Simulation summary

GGA-PBEsol predicts that Ti2V4TaNbSi8 (Amm2) (-2.4% uniaxial strain along [100]) has a longest Ta–X distance (X = first-shell neighbor) of 3.152 Å and an average transverse strain of 1.113 %.

GGA-PBEsol predicts that As2Ga2ScTa (F222, orthorhombic) has a longest Ta–X distance (X = first-shell neighbor) of 2.933 Å.

r²SCAN gives C8Ta7Zr (P2/m, monoclinic) (under 5 GPa) a longest Ta–X distance (X = first-shell neighbor) of 2.242 Å and a volumetric strain of -1.484 %.

r²SCAN gives Ta3Nb4VN8 (Cm) (+1.2% biaxial strain in the (001) plane) a longest Ta–X distance (X = first-shell neighbor) of 2.244 Å and an ε_zz (z normal to the (001) plane) of -0.506 %.